Compound	Case	Theory	Remark	Initial-state O 1s core-level shift (CLS) from the mean O binding energy in the defect-free film [eV]	Initial-state ΔBE(O 1s) vs. the same atom without the defect [eV]
amorphous InGaZnO₄ with a low mass density of 5.53 g cm⁻³	O atom (bonded to 2 Ga and 1 Zn; 2.66 Å from the defect) at interstitial H (charge -1; as H on metal; nearest metals Ga at 1.7 Å, Zn at 1.8 Å, Zn at 2.1 Å, Zn at 3.3 Å and Ga at 3.7 Å)	r2SCAN meta-GGA	not checked against measurements; a learned potential made the glass; usually not the lowest form at this charge; includes a lasting rearrangement of the glass; without the cell's charged background, about 0.2 eV higher per unit of positive charge; with the core hole its sign may differ	0.00	-0.26